HISS predicts that an O vacancy near the interface between amorphous HfO2 and monolayer WS2, HfO2 on top (3.2 Å into the amorphous HfO2 from interface 1, at a site bonded to 3 Hf) (remark: one site in one model; a lower structure may be missing; the same calculation in HSE06 missed its lab check) has a (+2/+1) charge transition level above the VBM of monolayer WS2 of 1.76 eV.